DFT results

We ran HSE06 on the hafnium–hydrogen complex (Hf_Al–Hᵢ) in θ-Al₂O₃ (#12) (charge -1, spin 1/2, on the Al site with 6 O at a mean 1.93 Å, about Cs symmetry, nucleus: Al with 6 O at 1.86 to 2.06 Å, 3.13 Å from the atom with the most spin, mean of 2 alike) (remark: the isotropic part lacks core polarization) and found that its smallest-magnitude principal value of the ²⁷Al hyperfine tensor is 18.5 MHz, its intermediate-magnitude principal value of the ²⁷Al hyperfine tensor is 18.6 MHz and its largest-magnitude principal component of A(²⁷Al) is 21.5 MHz.
When the aluminum–vacancy complex (Al_Ti–V_O) in tetragonal SrTiO₃ (charge +2, spin 1/2, on the O site with 4 Sr and 2 Ti at a mean 2.49 Å, about C1 symmetry, nucleus: Al with 5 O at 1.78 to 1.85 Å, part of the defect, 1.84 Å from the atom with the most spin) is calculated with HSE06 (remark: some of the distortion may be the host's own; the isotropic part lacks core polarization), the smallest-magnitude principal value of the ²⁷Al hyperfine tensor is -30.1 MHz, the intermediate-magnitude principal value of the ²⁷Al hyperfine tensor is -30.4 MHz and the largest-magnitude principal component of A(²⁷Al) is -32.5 MHz.
When gold on the aluminum site (Au_Al) in AlN (charge +2, spin 1, about C3v symmetry, nucleus: Al with 4 N at 1.86 to 1.92 Å, 1.92 Å from the atom with the most spin, mean of 3 alike) is calculated with HSE06 (remark: the isotropic part lacks core polarization), the smallest-magnitude principal value of the ²⁷Al hyperfine tensor is -6.05 MHz, the intermediate-magnitude principal value of the ²⁷Al hyperfine tensor is -6.57 MHz and the largest-magnitude principal component of A(²⁷Al) is -6.86 MHz.
We ran HSE06 on the aluminum–lithium complex (Al_Si–Liᵢ) in low quartz (SiO₂) (charge -1, spin 1/2, about C1 symmetry, nucleus: Al with 4 O at 1.70 to 1.76 Å and 1 Li at 2.56 Å, part of the defect, 5.06 Å from the atom with the most spin) (remark: this charge is never the stable one; the isotropic part lacks core polarization) and found that its smallest-magnitude principal value of the ²⁷Al hyperfine tensor is 0.02 MHz, its intermediate-magnitude principal value of the ²⁷Al hyperfine tensor is 0.05 MHz and its largest-magnitude principal component of A(²⁷Al) is 0.54 MHz.